Calculated properties

[Hg(NH3)(OH)(H2O)2]⁺ cation in water, distorted seesaw, singlet
functional: ωB97M-V/SMD//B3LYP-D4 with no outer waters
Hg-NH3 bond order (Wiberg): 0.38
Wiberg bond order of the Hg–hydroxide bond: 0.47

hydroxylated (101) surface of α-cristobalite SiO2, 4.9 OH nm⁻², all single silanols, reaction O-H* + SiMe3Cl → O-SiMe3* + HCl (first ligand exchange), 1.63 nm² surface cell
functional: ωB97M-V//r2SCAN+rVV10
remark: r2SCAN+rVV10 missed its lab check on barriers
activation energy with respect to the adsorbed reactant: 1.05 eV
apparent barrier referenced to separated reactants: 0.47 eV
reverse activation barrier measured from the adsorbed final state: 1.01 eV
overall reaction barrier, maximum energy rise from any state to a subsequent state, including product desorption: 1.05 eV